{"formula": "Ni2FeSbO6", "sg": "R3", "xc": "r2SCAN+U", "heat of formation [eV/atom]": -1.50}
{"formula": "Fe2WO6", "sg": "I4/mmm", "xc": "DFT-PBE", "volumetric mass density [g/cm³]": 2.41, "E_hull (compound itself excluded from the hull) [meV atom⁻¹]": 30, "cohesive energy [eV/atom]": 5.75}